Relaxed structures from a DFT study of an O vacancy near the interface of HfO2/SiO2 on Si(110)

They can include metastable forms and reference structures, such as a clean host or a free molecule. Learned potentials proposed many of the starting structures, and made any amorphous part.

A periodic cell (H4Hf34O129Si122), relaxed in r2SCAN:
289
Lattice="10.8885 0 0 0 11.549 0 -0.6497 0.8591 35.8661" pbc="T T T"
Si 2.358 5.806 0.179
Si 2.513 9.822 0.249
Si 6.72 3.91 0.343
Si 7.984 5.95 0.251
Si 1.146 7.866 0.33
Si 6.657 7.914 0.259
Si 7.852 9.978 0.322
Si 2.543 2.081 0.439
Si 6.445 0.318 0.509
Si 8.052 1.989 0.521
Si 1.061 3.887 0.517
Si 1.188 0.17 0.575
Si 3.873 5.896 2.094
Si 5.252 7.84 2.189
Si 3.835 9.735 2.23
Si 5.304 4.002 2.274
Si 9.286 5.913 2.261
Si 10.674 7.852 2.291
Si 9.275 9.787 2.259
Si 5.126 0.141 2.389
Si 9.38 2.031 2.424
Si 3.873 2.114 2.362
Si 10.644 3.986 2.43
Si 10.713 0.105 2.47
Si 2.528 5.908 4.124
Si 6.576 0.109 4.238
Si 6.597 3.994 4.241
Si 7.948 5.918 4.206
Si 1.125 7.814 4.229
Si 6.557 7.816 4.171
Si 2.504 9.717 4.204
Si 7.935 9.732 4.204
Si 1.181 0.108 4.34
Si 7.924 2.04 4.265
Si 2.48 2.081 4.261
Si 1.141 4.011 4.304
Si 3.842 5.89 6.111
Si 5.21 7.802 6.109
Si 3.861 9.723 6.136
Si 9.29 9.723 6.146
Si 5.207 11.659 6.144
Si 3.858 2.047 6.16
Si 9.296 2.039 6.191
Si 5.215 3.973 6.155
Si 10.645 3.981 6.215
Si 9.284 5.902 6.151
Si 10.672 7.803 6.176
Si 10.656 11.653 6.214
Si 2.478 2.036 8.073
Si 7.927 2.031 8.118
Si 1.116 3.954 8.142
Si 6.562 3.952 8.093
Si 2.498 5.857 8.083
Si 7.911 5.887 8.066
Si 1.146 7.8 8.109
Si 6.529 7.792 8.051
Si 2.502 9.722 8.076
Si 7.899 9.71 8.059
Si 1.136 11.637 8.121
Si 6.554 11.657 8.065
Si 9.317 5.889 9.948
Si 3.792 2.041 10.021
Si 9.324 1.998 10.031
Si 5.144 7.771 9.967
Si 10.664 7.804 10.032
Si 3.817 9.724 10.038
Si 9.256 9.701 9.979
Si 10.622 11.604 10.004
Si 5.161 11.662 9.96
Si 5.247 3.913 10.059
Si 10.635 3.962 10.08
Si 3.832 5.816 10.053
Si 2.209 2.01 11.819
Si 6.565 7.73 11.813
Si 6.56 11.667 11.823
Si 6.827 3.864 11.876
Si 8.015 5.889 11.871
Si 7.843 9.697 11.865
Si 2.382 9.765 11.936
Si 8.1 1.881 12.036
Si 2.454 5.843 12.009
Si 1.139 7.774 11.974
Si 0.914 11.597 12.012
Si 0.951 3.968 12.131
Si 3.804 2.179 13.425
Si 5.293 3.967 13.565
Si 5.059 11.791 13.6
Si 5.242 7.919 13.719
Si 9.259 9.69 13.714
Si 3.881 9.776 13.731
Si 3.98 5.871 13.829
Si 9.235 5.93 13.878
Si -0.241 7.846 13.867
Si 10.371 3.874 14.134
Si 9.257 1.694 14.181
Si -0.061 11.419 14.267
O 1.554 0.514 14.647
H 5.773 0.553 14.836
H 8.196 6.073 14.943
O 6.151 8.384 15.003
O 3.128 2.555 15.189
O 5.496 3.726 15.24
O 8.577 9.29 15.198
O 3.375 5.269 15.304
O 0.463 8.277 15.34
O 3.479 9.538 15.326
O 8.078 1.52 15.35
O 0.263 4.116 15.607
Si 2.304 1.223 15.856
Si 4.023 3.9 15.916
Si 7.142 9.251 15.932
Si 0.296 9.706 16.184
O 6.8 10.818 16.197
O 3.466 11.882 16.522
Si 7.557 0.65 16.631
Si 3.231 10.278 16.729
O 1.198 1.56 16.952
Si -0.059 4.468 17.141
O 1.677 10.006 17.054
O 9.54 5.434 17.334
O 7.079 8.502 17.341
O 6.458 1.462 17.526
O 3.948 3.72 17.478
O 10.256 9.344 17.562
O 8.833 11.867 17.57
O 1.235 5.168 17.816
O 4.194 9.839 17.946
O 10.452 3.152 18.026
Si 0.651 2.025 18.381
O 7.174 6.027 18.601
Si 8.769 5.876 18.669
O 0.951 7.512 18.945
Si 10.522 8.426 18.88
O 9.196 7.448 19.012
Si 6.52 1.888 19.093
O 1.914 2.575 19.233
O 7.26 3.293 19.249
Si 1.408 5.972 19.24
Hf 6.909 8.027 19.192
Hf 9.257 11.195 19.37
O 0.109 0.925 19.462
Hf 3.649 3.846 19.451
O 2.964 5.799 19.641
Si 4.227 9.575 19.55
O 4.825 8.017 19.667
O 7.872 9.716 19.731
O 5.034 2.117 19.805
O 7.382 0.745 19.916
O 9.003 5.065 20.05
O 10.49 9.522 20.078
O 2.81 9.919 20.207
O 0.56 5.284 20.397
O 5.394 10.313 20.398
O 5.062 4.893 20.524
Hf 7.053 4.638 20.681
O 6.752 6.806 20.988
Hf 1.723 1.472 21.117
O 3.091 3.045 21.23
Hf 4.549 6.745 21.409
Hf 7.015 10.865 21.44
O 9.13 11.38 21.438
O 3.281 0.53 21.853
Hf 10.147 5.067 21.911
Hf 4.705 2.15 22.006
O 6.479 3.132 22.016
O 3.104 8.024 22.014
O 0.794 11.257 22.007
O 9.641 7.333 22.084
Hf 10.048 9.465 22.179
Hf 2.528 10.046 22.194
O 7.886 9.225 22.393
O 8.079 5.138 22.533
O 9.57 3.099 22.612
O 5.775 12.007 22.574
O 1.1 2.202 22.823
O 3.493 5.657 22.804
Hf 7.752 7.2 22.812
O 0.966 8.821 22.977
O 0.67 5.554 23.108
O 5.659 7.51 23.084
Hf 10.178 0.991 23.184
Hf 1.867 7.04 23.495
O 3.83 2.947 23.748
Hf 7.717 3.087 23.676
O 8.324 1.178 23.821
O 3.883 10.066 23.76
O 9.751 10.565 23.814
O 6.052 4.79 24.418
Hf 4.084 4.865 24.528
O 6.414 10.152 24.611
Hf 5.108 11.73 24.562
O 6.116 1.958 24.729
Hf 1.986 2.321 24.743
Hf 4.962 8.556 24.656
O 8.384 6.889 24.761
O 3.403 7.204 24.86
O 0.249 1.166 24.98
O 3.245 0.797 25.247
O 2.145 4.301 25.288
O 0.74 6.863 25.405
Hf 8.376 10.536 25.434
O 8.035 3.611 25.621
Hf 7.217 5.519 26.009
O 5.919 7.142 26.014
O 9.922 9.334 26.012
Hf 9.87 7.433 26.144
O 8.903 12.074 26.462
O 3.949 5.458 26.647
O 4.589 9.304 26.625
O 5.439 11.842 26.62
Hf 6.536 2.391 26.681
Hf 1.807 5.692 26.811
O 1.664 2.051 26.869
Hf -0.042 12.079 27.018
O 7.476 9.735 27.056
O 4.47 2.583 27.156
O 8.649 6.188 27.321
Hf 3.339 0.808 27.39
O 6.28 4.329 27.354
O 1.787 10.87 27.372
Hf 4.506 7.384 27.472
O 0.199 4.692 27.575
O 2.495 7.578 27.626
Hf 5.859 10.224 27.935
O -0.09 7.46 28.011
Hf 1.159 9.078 28.265
Hf 4.468 4.194 28.394
O -0.377 1.766 28.452
O 6.857 1.794 28.516
O 2.522 4.549 28.462
O -0.478 10.472 28.472
Hf 1.088 3.053 28.692
Hf 9.814 5.692 28.976
O 4.945 6.081 29.023
O 5.424 8.534 28.955
O 4.377 11.457 28.988
O 2.673 1.818 29.247
O 8.01 11.336 29.532
O 8.289 4.643 29.719
Si 9.466 10.647 29.785
Si 7.328 1.216 29.931
O 0.228 4.336 30.129
O 1.736 8.991 30.089
O 4.7 3.298 30.293
O 9.081 9.192 30.28
Hf 4.129 1.141 30.586
O 8.385 2.203 30.629
O 9.779 6.784 30.629
Hf 5.369 7.211 30.648
O 6.063 0.939 30.892
O -0.551 11.472 30.86
Si 8.192 3.758 31.062
O 7.235 7.475 31.084
Si 8.783 7.909 31.193
O 3.99 8.391 31.365
Si 2.396 8.48 31.496
O 0.406 2.292 31.628
Si 0.064 3.884 31.698
Si 5.196 4.035 31.703
O 4.821 5.582 31.709
O 6.798 3.901 31.86
O 1.794 7.029 31.899
Si -0.26 0.88 32.114
O 9.405 4.103 32.105
O 3.286 11.765 32.109
O 1.117 4.639 32.661
O 9.027 8.363 32.729
O 2.002 9.49 32.682
O 4.425 3.069 32.787
O 9.254 1.097 32.931
Si 2.267 11.019 33.13
O 0.834 11.756 33.077
Si 1.279 6.183 33.168
O -0.197 6.605 33.647
Si 9.562 7.666 34.066
Si 4.322 3.009 34.421
Si 8.919 1.1 34.503
O 2.253 6.39 34.47
O 2.716 10.944 34.7
O 8.377 6.875 34.838
O 8.105 2.444 34.927
O 2.773 3.007 34.894
O 5.072 4.36 34.94
H 5.093 8.743 34.941
O 8.12 11.279 34.874
O 5.002 1.639 34.975
O 10.225 8.802 35.009
O -0.558 1.172 35.246
H -0.538 4.583 35.245

A periodic cell (H4Hf34O129Si122, charge +2), relaxed in r2SCAN:
289
Lattice="10.8885 0 0 0 11.549 0 -0.6497 0.8591 35.8661" pbc="T T T"
Si 2.405 5.83 0.148
Si 8.019 5.99 0.232
Si 6.72 7.967 0.245
Si 2.542 9.856 0.226
Si 6.765 3.945 0.314
Si 1.194 7.891 0.295
Si 7.924 10.022 0.333
Si 6.517 0.359 0.524
Si 8.11 2.043 0.521
Si 2.591 2.115 0.47
Si 1.115 3.921 0.53
Si 1.234 0.212 0.553
Si 3.945 5.947 2.058
Si 9.35 5.962 2.236
Si 5.322 7.893 2.169
Si 3.907 9.786 2.193
Si 5.373 4.055 2.253
Si 10.744 7.894 2.266
Si 9.347 9.829 2.266
Si 5.201 0.187 2.403
Si 10.768 0.156 2.44
Si 9.448 2.088 2.418
Si 3.957 2.164 2.363
Si 10.709 4.041 2.439
Si 2.621 5.969 4.098
Si 6.641 7.873 4.147
Si 6.665 0.166 4.246
Si 6.683 4.057 4.21
Si 8.034 5.978 4.182
Si 1.218 7.872 4.189
Si 2.595 9.777 4.169
Si 8.015 9.787 4.211
Si 1.275 0.168 4.279
Si 2.571 2.14 4.251
Si 8.003 2.104 4.256
Si 1.239 4.073 4.291
Si 10.755 0.175 6.138
Si 3.969 2.116 6.138
Si 5.319 4.044 6.128
Si 3.947 5.96 6.082
Si 9.397 5.967 6.109
Si 5.314 7.871 6.088
Si 10.774 7.873 6.131
Si 3.967 9.793 6.1
Si 9.397 9.792 6.139
Si 5.314 0.178 6.161
Si 9.406 2.113 6.16
Si 10.761 4.051 6.207
Si 2.604 2.11 8.048
Si 8.039 5.959 8.02
Si 1.258 7.88 8.047
Si 6.668 7.868 8.01
Si 2.615 9.801 8.032
Si 1.26 11.72 8.009
Si 8.059 2.112 8.095
Si 1.247 4.034 8.135
Si 6.69 4.029 8.052
Si 2.618 5.948 8.059
Si 8.022 9.789 8.072
Si 6.685 11.738 8.083
Si 9.437 5.96 9.906
Si 5.315 7.881 9.931
Si -0.143 11.695 9.863
Si 3.953 2.119 9.976
Si 9.454 2.097 10.014
Si 5.357 4.006 9.998
Si 3.992 5.926 10.006
Si -0.1 7.879 9.966
Si 3.975 9.81 9.969
Si 9.4 9.792 9.998
Si 5.327 11.735 10.008
Si -0.107 4.056 10.084
Si 1.219 11.676 11.715
Si 2.398 2.147 11.767
Si 6.85 3.966 11.848
Si 8.075 5.954 11.781
Si 1.345 7.843 11.832
Si 6.738 7.868 11.79
Si 2.647 9.792 11.919
Si 8.142 2.026 11.969
Si 2.688 5.948 11.989
Si 8.065 9.835 11.98
Si 6.667 11.742 11.952
Si 1.141 4.1 12.129
Si 3.887 2.191 13.476
Si 5.367 3.991 13.608
Si 9.303 6.008 13.741
Si -0.053 7.773 13.662
Si 9.718 9.801 13.736
Si 0.058 11.859 13.713
Si 5.615 8.005 13.813
Si 4.066 9.753 13.831
Si 5.167 11.832 13.777
Si 4.182 5.971 13.862
Si 9.36 2.005 14.018
Si 10.549 4.073 14.122
O 1.422 0.602 14.624
O 6.896 8.452 14.815
H 8.391 6.215 14.902
H 5.79 0.661 15.052
O 3.12 2.557 15.191
O 3.422 5.339 15.247
O 0.648 7.87 15.189
O 5.497 3.743 15.293
O 3.33 9.421 15.278
O 8.452 1.678 15.358
O 9.395 9.321 15.63
O 0.24 4.274 15.679
Si 2.205 1.27 15.851
Si 4 3.964 15.915
O 7.373 10.859 15.857
Si 7.638 9.278 15.991
Si 0.09 8.901 16.29
Si 7.936 0.694 16.549
O 3.239 11.752 16.462
O 1.188 10.066 16.582
Si 2.842 10.176 16.61
O 1.146 1.641 16.965
Si -0.166 4.551 17.226
O 6.756 1.424 17.38
O 9.378 5.456 17.367
O 7.223 8.637 17.367
O 3.812 3.831 17.457
O 9.119 11.768 17.55
O -0.159 8.255 17.701
O 3.595 9.627 17.916
O 1.04 5.305 17.994
O 10.428 3.181 18.052
Si 0.655 2.082 18.442
O 6.997 6.085 18.588
Si 8.578 5.907 18.692
Si 6.586 1.895 18.944
O 7.277 3.317 19.21
O 8.96 7.452 19.191
O 1.982 2.52 19.257
Si 10.46 8.107 19.282
Hf 6.781 8.16 19.268
O 5.045 2.049 19.422
O 0.105 1.006 19.548
Hf 3.756 3.662 19.465
Si 4.056 9.465 19.484
Hf 9.294 11.271 19.473
Si 1.254 5.589 19.599
O 4.566 7.894 19.628
O 7.962 9.749 19.729
O 7.414 0.763 19.822
O 2.823 5.578 19.895
O 0.614 7.066 19.915
O 5.53 10.058 19.929
O 10.503 9.535 20.038
O 8.939 5.111 20.062
O 2.885 10.09 20.369
O 0.519 4.463 20.488
O 5.026 4.891 20.499
Hf 6.965 4.63 20.67
O 6.658 6.866 20.955
Hf 1.709 1.512 21.248
O 3.258 2.89 21.283
Hf 6.93 10.849 21.32
Hf 4.351 6.68 21.4
O 9.024 11.418 21.502
Hf 10.038 4.78 21.9
O 6.351 3.066 21.957
O 2.963 8.03 22.027
O 9.503 7.516 22.09
O 0.69 11.286 22.051
Hf 9.943 9.504 22.221
O 3.151 0.556 22.251
Hf 2.42 10.05 22.325
O 7.669 9.278 22.356
Hf 4.647 2.106 22.466
O 7.98 5.105 22.505
O 5.663 11.802 22.529
O 9.409 2.978 22.624
O 3.294 5.642 22.822
Hf 7.656 7.222 22.767
O 0.968 2.273 22.877
O 0.44 5.619 23.014
O 0.85 8.855 23.049
O 5.527 7.416 23.082
Hf 10.061 0.971 23.26
Hf 1.705 7.029 23.494
Hf 7.555 3.033 23.656
O 8.193 1.164 23.916
O 3.589 3.059 23.903
O 3.769 9.959 23.872
O 9.61 10.54 23.86
O 5.872 4.743 24.413
O 5.8 1.919 24.49
Hf 3.908 4.97 24.62
Hf 4.994 11.532 24.601
O 8.234 6.87 24.734
Hf 4.897 8.426 24.688
O 6.328 10.007 24.665
Hf 1.866 2.336 24.849
O 3.276 7.154 24.859
O 0.144 1.135 25.025
O 3.165 0.769 25.3
O 1.957 4.332 25.373
O 0.623 6.817 25.382
Hf 8.271 10.449 25.502
O 7.833 3.52 25.592
Hf 7.085 5.465 25.99
O 5.772 7.062 26.05
O 9.847 9.271 26.029
Hf 9.749 7.371 26.106
O 8.811 11.992 26.501
Hf 6.324 2.343 26.621
O 5.486 11.835 26.582
O 3.778 5.476 26.723
O 4.525 9.286 26.669
O 1.545 2.013 26.927
Hf 1.625 5.698 26.909
O 7.409 9.61 27.107
Hf -0.154 12.032 27.059
O 4.321 2.543 27.167
O 6.103 4.309 27.305
O 8.536 6.125 27.285
Hf 3.204 0.764 27.42
O 1.672 10.826 27.405
Hf 4.398 7.375 27.548
O 0.056 4.603 27.612
O 2.404 7.593 27.663
O -0.127 7.33 27.948
Hf 5.81 10.176 27.979
Hf 1.034 9.038 28.28
Hf 4.336 4.18 28.413
O -0.489 1.707 28.499
O 6.795 1.913 28.451
O 2.387 4.508 28.514
O 10.28 10.396 28.481
Hf 0.957 3.009 28.773
Hf 9.687 5.664 28.975
O 5.381 8.502 29.004
O 4.321 11.447 28.957
O 4.839 6.051 29.074
O 2.574 1.767 29.269
O 7.893 11.383 29.403
Si 7.254 1.271 29.849
O 8.162 4.664 29.761
Si 9.301 10.632 29.76
O 0.116 4.374 30.146
O 1.619 8.969 30.101
O 4.601 3.29 30.306
O 8.789 9.225 30.277
Hf 4.065 1.125 30.573
O 8.318 2.211 30.598
O 9.681 6.851 30.56
Hf 5.291 7.172 30.709
O 6.004 0.965 30.818
O 10.18 11.442 30.839
Si 8.108 3.749 31.086
O 7.143 7.415 31.219
Si 8.672 7.919 31.204
O 3.907 8.382 31.351
O 0.338 2.284 31.512
Si 2.313 8.451 31.49
Si -0.015 3.876 31.699
Si 5.119 4.008 31.718
O 4.73 5.55 31.757
O 6.718 3.868 31.886
O 1.746 6.98 31.868
Si -0.322 0.873 32.046
O 9.33 4.08 32.126
O 3.26 11.699 32.07
O 1.058 4.595 32.669
O 9.052 8.395 32.706
O 1.93 9.448 32.695
O 4.382 3.026 32.806
O 9.24 1.151 32.917
O 0.798 11.749 32.975
Si 2.216 10.991 33.086
Si 1.258 6.146 33.154
O -0.204 6.598 33.644
Si 9.584 7.694 34.041
Si 4.346 3.011 34.438
O 2.259 6.369 34.436
Si 8.981 1.156 34.5
O 2.685 10.975 34.651
O 8.395 6.915 34.816
O 8.171 2.494 34.939
O 2.806 3.032 34.926
O 5.116 4.366 34.924
H 5.152 8.813 34.931
O 8.216 11.328 34.91
O 5.038 1.653 35.008
O -0.622 8.822 34.984
O -0.463 1.249 35.184
H -0.492 4.603 35.267

A periodic cell (H4Hf34O129Si122, charge +1, net moment 1 μB), relaxed in r2SCAN:
289
Lattice="10.8885 0 0 0 11.549 0 -0.6497 0.8591 35.8661" pbc="T T T"
Si 2.385 5.855 0.146
Si 8.006 6.003 0.25
Si 6.69 7.978 0.237
Si 2.533 9.869 0.227
Si 6.743 3.966 0.327
Si 1.163 7.917 0.298
Si 7.885 10.039 0.32
Si 2.569 2.142 0.443
Si 1.215 0.231 0.543
Si 6.477 0.382 0.507
Si 8.086 2.051 0.497
Si 1.083 3.946 0.512
Si 3.905 5.97 2.064
Si 5.287 7.913 2.162
Si 3.865 9.81 2.211
Si 5.34 4.075 2.258
Si 9.316 5.988 2.254
Si 10.711 7.92 2.268
Si 9.311 9.86 2.253
Si 5.162 0.212 2.387
Si 10.752 0.174 2.44
Si 9.418 2.105 2.403
Si 3.912 2.191 2.357
Si 10.68 4.059 2.426
Si 2.576 5.993 4.1
Si 6.595 7.907 4.142
Si 6.617 0.198 4.232
Si 7.968 2.125 4.246
Si 6.64 4.083 4.215
Si 7.991 6.003 4.195
Si 1.169 7.902 4.198
Si 2.55 9.801 4.191
Si 7.976 9.817 4.196
Si 1.226 0.198 4.301
Si 2.528 2.165 4.253
Si 1.188 4.101 4.29
Si 5.263 0.209 6.144
Si 5.271 4.072 6.13
Si 3.893 5.993 6.086
Si 9.337 6.005 6.13
Si 5.263 7.901 6.081
Si 10.721 7.906 6.14
Si 3.911 9.831 6.128
Si 9.337 9.827 6.135
Si 10.704 0.204 6.162
Si 9.345 2.144 6.173
Si 3.912 2.152 6.152
Si 10.703 4.077 6.203
Si 1.198 0.215 8.045
Si 7.974 5.997 8.043
Si 6.588 7.91 8.015
Si 6.61 0.222 8.071
Si 2.552 2.145 8.07
Si 7.986 2.14 8.109
Si 1.183 4.07 8.127
Si 6.617 4.07 8.063
Si 2.555 5.979 8.06
Si 1.204 7.925 8.056
Si 2.563 9.838 8.074
Si 7.96 9.823 8.061
Si 9.398 6.022 9.912
Si 5.218 7.901 9.931
Si 10.687 11.739 9.904
Si 9.379 2.142 10.033
Si 3.866 2.161 10.028
Si 5.287 4.05 10.009
Si 3.884 5.955 10.03
Si -0.149 7.939 9.974
Si 9.325 9.84 9.985
Si 5.242 11.772 9.983
Si -0.178 4.083 10.063
Si 3.882 9.852 10.051
Si 6.681 7.891 11.739
Si 6.832 4.061 11.81
Si 8.09 6.023 11.817
Si 1.093 11.749 11.813
Si 2.337 2.182 11.85
Si 1.224 7.902 11.889
Si 7.985 9.844 11.937
Si 6.622 11.804 11.875
Si 8.076 2.081 11.998
Si 2.529 5.96 12.002
Si 2.524 9.859 12.022
Si 1.004 4.097 12.118
Si 5.352 4.106 13.537
Si 5.122 0.469 13.65
Si 3.786 2.373 13.606
Si 5.418 7.999 13.664
Si -0.201 11.735 13.748
Si 4.05 6.036 13.822
Si 9.278 6.039 13.831
Si -0.087 7.844 13.802
Si 9.434 9.719 13.83
Si 4.129 9.921 13.806
Si 9.167 1.934 14.141
Si 10.436 4.02 14.13
O 1.062 11.816 14.825
H 5.826 0.852 14.879
H 8.286 6.219 14.928
O 6.481 8.323 14.867
O 3.245 2.822 15.124
O 5.607 3.968 15.2
O 0.837 7.99 15.178
O 3.499 5.503 15.307
O 8.802 9.403 15.331
O 8.2 1.504 15.427
O 4.016 9.586 15.426
O 0.327 4.285 15.575
Si 4.084 4.05 15.864
Si 7.288 9.246 15.924
O 6.802 10.797 16.032
Si 1.239 11.225 16.318
Si 0.983 8.901 16.52
Si 7.548 0.578 16.631
O 2.79 11.334 16.812
Si 3.531 9.894 16.928
Si -0.03 4.435 17.141
O 2.453 8.693 17.222
O 7.154 8.507 17.327
O 0.422 0.581 17.351
O 4.033 3.916 17.443
O 9.502 5.307 17.368
O 6.458 1.393 17.529
O -0.129 8.454 17.599
O 8.693 11.61 17.649
O 10.558 2.988 17.778
O 1.161 5.176 17.945
O 4.582 9.953 18.152
Si 0.481 1.768 18.43
O 7.103 5.882 18.578
Si 8.693 5.749 18.679
O 1.937 2.19 19.01
Si 6.479 1.784 19.118
O 9.034 7.343 19.063
Si 10.485 8.115 19.142
Hf 6.863 7.914 19.168
O 7.311 3.133 19.324
Hf 3.628 3.713 19.367
Si 1.285 5.597 19.534
Hf 9.076 11.158 19.526
O 4.791 7.903 19.654
Si 4.238 9.477 19.691
O -0.219 1.109 19.769
O 4.978 2.062 19.757
O 2.861 5.61 19.837
O 0.651 7.077 19.766
O 7.686 9.605 19.891
O 7.208 0.59 19.988
O 10.349 9.482 20.002
O 9 4.988 20.073
O 2.731 9.804 20.12
O 0.571 4.453 20.413
O 5.031 4.767 20.468
Hf 7.009 4.531 20.704
O 5.2 10.089 20.833
O 6.721 6.697 20.978
Hf 1.602 1.448 21.096
O 2.972 2.966 21.141
Hf 4.494 6.627 21.405
O 9.001 11.28 21.558
Hf 6.899 10.736 21.656
O 3.181 12.03 21.811
Hf 10.109 4.658 21.905
Hf 4.581 2.112 21.988
O 6.387 3.062 22.047
O 9.563 7.409 22.049
O 3.094 7.955 22.002
O 0.728 11.194 21.994
Hf 2.498 9.99 22.141
Hf 9.995 9.411 22.227
O 8.087 5.007 22.512
O 7.821 9.174 22.605
O 5.661 12.027 22.63
O 9.445 2.866 22.661
O 1.009 2.176 22.834
O 3.417 5.564 22.785
Hf 7.752 7.098 22.795
O 0.952 8.766 22.935
O 0.539 5.535 22.975
O 5.623 7.393 23.076
Hf 10.135 0.876 23.229
Hf 1.795 6.969 23.449
O 3.756 2.893 23.725
Hf 7.584 2.912 23.736
O 3.79 10.011 23.758
O 8.237 0.976 23.901
O 9.801 10.483 23.889
O 5.993 4.686 24.43
Hf 4.026 4.834 24.532
Hf 4.901 8.486 24.603
O 6.305 10.133 24.584
Hf 4.971 11.68 24.573
Hf 1.905 2.299 24.744
O 8.357 6.726 24.737
O 6.048 1.884 24.787
O 3.353 7.116 24.819
O 0.185 1.147 25.009
O 3.131 0.77 25.252
O 2.084 4.283 25.267
O 0.696 6.81 25.349
Hf 8.291 10.541 25.398
O 7.971 3.519 25.633
Hf 7.166 5.445 26.002
O 5.878 7.081 25.982
O 9.737 9.226 26.009
Hf 9.809 7.345 26.113
O 8.871 12.029 26.491
O 3.898 5.416 26.642
O 4.53 9.237 26.58
O 5.281 11.806 26.628
Hf 6.46 2.343 26.73
Hf 1.751 5.68 26.802
O 1.6 2.05 26.88
O 7.374 9.811 27.046
Hf -0.105 12.067 27.046
O 4.408 2.564 27.171
O 8.586 6.146 27.324
Hf 3.259 0.795 27.402
O 6.24 4.277 27.388
Hf 4.471 7.339 27.445
O 1.744 10.839 27.369
O 0.144 4.662 27.56
O 2.459 7.554 27.595
Hf 5.742 10.203 27.908
O -0.106 7.402 27.977
Hf 1.127 9.043 28.25
Hf 4.403 4.179 28.403
O -0.425 1.749 28.489
O 6.805 1.656 28.522
O 2.463 4.558 28.47
O -0.5 10.449 28.464
Hf 1.041 3.043 28.691
O 5.356 8.504 28.932
Hf 9.775 5.671 28.966
O 4.911 6.057 29.016
O 4.302 11.434 29.006
O 2.638 1.831 29.254
O 8.028 11.294 29.634
O 8.255 4.623 29.721
Si 9.492 10.629 29.811
Si 7.305 1.161 29.962
O 0.196 4.336 30.127
O 1.733 8.978 30.068
O 4.688 3.289 30.297
O 9.174 9.156 30.293
Hf 4.107 1.135 30.576
O 8.343 2.189 30.627
O 9.753 6.736 30.644
Hf 5.353 7.214 30.622
O 6.031 0.91 30.92
O -0.493 11.455 30.864
O 7.221 7.508 31.044
Si 8.17 3.742 31.065
Si 8.779 7.889 31.184
O 3.988 8.398 31.37
Si 2.394 8.485 31.477
O 0.421 2.298 31.628
Si 0.049 3.885 31.693
Si 5.188 4.044 31.693
O 4.814 5.589 31.7
O 6.785 3.899 31.878
O 1.793 7.032 31.879
Si -0.236 0.882 32.107
O 9.389 4.077 32.109
O 3.274 11.772 32.108
O 1.098 4.647 32.661
O 8.999 8.347 32.727
O 1.987 9.494 32.668
O 4.415 3.098 32.795
O 9.268 1.109 32.913
Si 1.286 6.192 33.149
Si 2.264 11.019 33.118
O 0.836 11.768 33.108
O -0.174 6.633 33.661
Si 9.577 7.689 34.056
Si 4.336 3.059 34.417
O 2.274 6.408 34.449
Si 8.944 1.158 34.48
O 2.742 10.948 34.687
O 8.119 2.498 34.9
O 2.792 3.072 34.905
O 5.093 4.409 34.937
O 8.415 6.894 34.861
H 5.131 8.809 34.919
O 8.162 11.337 34.887
O 5.012 1.692 34.99
O 10.237 8.844 34.988
O -0.536 1.271 35.229
H -0.522 4.621 35.25
